La2Pd6Sn in P-3, neutral La interstitial, 27-atom cell | r2SCAN | maximum host-atom displacement 0.965 Å
FeCo3Ga2(101) in P4/mmm, 10.8-Å-thick slab | PBEsol | DOS within ~0.2 eV of EF 0.577 states/eV per atom | near-EF spin polarization -13.04 % | largest on-site spin moment 2.778 μB
Ir8Cu2Al5Ga in Amm2 | PET-OMAD-S (machine-learned potential) | compression modulus 228 GPa
SrCu7O12 in Im-3, neutral point defect V_O, periodic cell with 40 atoms | PBEsol | DOS within ~0.4 eV of EF 0.561 states/eV per atom
wurtzite-derived ZnSiN2, point defect Sb_N (site 2 of 2), substituted fraction x = 1/16 | HSE06 | substitutional energy 6.95 eV
Hf3Ir2CuAl3 in P-62m | r2SCAN | formation enthalpy -0.84 eV per atom
CaPtGa2, (010) slab, ca. 10 Å thick, outermost calcium exchanged for europium | PBEsol | work function φ 2.75 eV
CdHg2S2Se in Cmc21 | PBEsol | GH 15.26 GPa | Hill Young's modulus EH 42.04 GPa | Poisson's ratio (Voigt–Reuss–Hill average) 0.377 | longitudinal acoustic velocity (polycrystalline average) 3.341 km/s | transverse elastic wave velocity in the polycrystal 1.485 km/s | ΘD (elastic) 167.8 K
MgZn5Ge3O12 in P1 | PBEsol | volume per atom 13.3 Å³ per atom
Nb14VPt in P4/mmm | MS-PBEl | DOS within ~0.4 eV of EF 1.077 states/eV per atom
Ti2RuB2 in P4/mbm, neutral point defect V_Ti, periodic cell with 30 atoms | r2SCAN | average nearest-neighbor outward relaxation at the defect site -0.013 Å | maximum host-atom displacement 0.043 Å
SrMgIrGe2 in I-4m2 | vdW-DF2 | DOS within ~0.4 eV of EF 0.553 states/eV per atom
Cs2MgBr3Cl in Immm | HSE06 | mean Br NN distance 2.690 Å
Ca2BiAs(110) in P4/mmm, 12.5-Å-thick slab | HSEsol (remark: doubtful: it includes the strain energy of another functional's geometry) | specific surface energy 0.53 J m⁻²
CaPt4Al6 in P-6m2 | r2SCAN | DOS within ~0.4 eV of EF 0.338 states/eV per atom
TlCrOsO6 in P312, (11-20) surface, 10.2 Å film | PBEsol+U | largest on-site spin moment 2.550 μB
Sr2PbGe2 in Cmmm, neutral point defect V_Pb, 30-atom supercell, referenced to the pure elements | PBEsol | E_f 0.99 eV
Tl2CO3(001) in C2/m, 19.2-Å-thick slab | SevenNet-l3i5 (machine-learned potential) | specific surface energy 0.08 J m⁻²
ZnAs2 in I4122, neutral Zn vacancy, 24-atom cell, As-rich | PBEsol | E_f 1.69 eV
Mg2Cd2HgS5(010) in Cm, 4.1-Å-thick slab | HISS | calculated minimum vertical band gap 3.781 eV
MgNi6Ga8(0001) in R-3, 9.6-Å-thick slab | PBEsol | calculated VBM–CBM gap 0.00 eV
Ir5Al6(001) in Immm, 12.7-Å-thick slab | PBEsol | specific surface energy 1.97 J m⁻²
rock-salt SrPo(001), 13.5-Å-thick slab | v2-sregTM | conduction band minimum below the vacuum level 2.68 eV
Ni2Cu(001) in C2/c, 8.1-Å-thick slab | HSE06 (remark: doubtful: the cells may be in different spin or electronic states, so their differences needn't come from the stated change) | work function φ 4.28 eV